Crystal & Space group & Case & Theory & Result \\
\hline
ScPt$_{2}$CuO$_{6}$ & No. 8 & - & r²SCAN & D$_{calc}$ 8.85 g/cm^3; signed distance to the hull of all other phases (positive above) 28 meV/atom; cohesive energy 5.10 eV/atom; N(E$_{F}$) 0.14 per eV per atom \\
NbTa$_{2}$Zr$_{6}$C$_{2}$N$_{7}$ & No. 166 & - & r²SCAN & D$_{calc}$ 8.88 g/cm^3; signed distance to the hull of all other phases (positive above) 45 meV/atom; cohesive energy 7.41 eV/atom; N(E$_{F}$) 0.23 per eV per atom \\
ZnHg$_{2}$S$_{3}$ & No. 7 & - & r²SCAN+rVV10 & D$_{calc}$ 6.90 g/cm^3; signed distance to the hull of all other phases (positive above) 70 meV/atom; cohesive energy 2.48 eV/atom \\
Ti2BC & Cmcm & - & r²SCAN & D$_{calc}$ 4.68 g/cm^3; signed distance to the hull of all other phases (positive above) 34 meV/atom; cohesive energy 6.73 eV/atom; N(E$_{F}$) 0.36 per eV per atom \\
AlGaS$_{3}$ & No. 164 & spin-restricted & r²SCAN+rVV10 & D$_{calc}$ 3.48 g/cm^3; cohesive energy 4.12 eV/atom; N(E$_{F}$) 0.117 per eV per atom \\
ScRu2Si2 & I4/mmm & - & r²SCAN & D$_{calc}$ 6.43 g/cm^3; signed distance to the hull of all other phases (positive above) 26 meV/atom; cohesive energy 6.04 eV/atom; N(E$_{F}$) 0.48 per eV per atom \\
SrNaSb & No. 194 & - & r²SCAN+rVV10 & D$_{calc}$ 4.18 g/cm^3; signed distance to the hull of all other phases (positive above) 62 meV/atom; cohesive energy 2.92 eV/atom \\
Ba$_{2}$Ge$_{2}$Bi & No. 12 & - & r²SCAN & D$_{calc}$ 5.91 g/cm^3; signed distance to the hull of all other phases (positive above) 83 meV/atom; cohesive energy 3.56 eV/atom; N(E$_{F}$) 0.18 per eV per atom \\
FeW$_{2}$B$_{2}$ & No. 127 & - & r²SCAN & D$_{calc}$ 14.06 g/cm^3; cohesive energy 6.97 eV/atom; N(E$_{F}$) 0.354 per eV per atom \\
MoIr$_{2}$O$_{7}$ & No. 2 & - & r²SCAN+rVV10 & D$_{calc}$ 9.09 g/cm^3; signed distance to the hull of all other phases (positive above) 53 meV/atom; cohesive energy 5.49 eV/atom; N(E$_{F}$) 0.33 per eV per atom \\
AlSi2C2N & Cmc21 & - & r²SCAN+rVV10 & D$_{calc}$ 3.24 g/cm^3; signed distance to the hull of all other phases (positive above) 41 meV/atom; cohesive energy 6.33 eV/atom \\
V$_{2}$Si$_{3}$C$_{3}$H$_{2}$S$_{4}$ & No. 156 & - & r²SCAN & D$_{calc}$ 3.03 g/cm^3; cohesive energy 5.03 eV/atom; N(E$_{F}$) 0.155 per eV per atom \\
Sc$_{3}$CuO$_{5}$ & No. 11 & - & r²SCAN & D$_{calc}$ 4.21 g/cm^3; signed distance to the hull of all other phases (positive above) 60 meV/atom; cohesive energy 6.59 eV/atom \\
AlRu$_{3}$Sb$_{4}$ & No. 36 & - & r²SCAN+rVV10 & D$_{calc}$ 8.90 g/cm^3; signed distance to the hull of all other phases (positive above) 167 meV/atom; cohesive energy 4.61 eV/atom; N(E$_{F}$) 0.44 per eV per atom \\
Mn$_{3}$Ti$_{3}$N & No. 227 & - & GGA-PBEsol & D$_{calc}$ 6.50 g/cm^3; signed distance to the hull of all other phases (positive above) 17 meV/atom; N(E$_{F}$) 0.61 per eV per atom \\
SrCr3O4 & Pm-3n & - & r²SCAN+U & D$_{calc}$ 5.28 g/cm^3; signed distance to the hull of all other phases (positive above) 150 meV/atom \\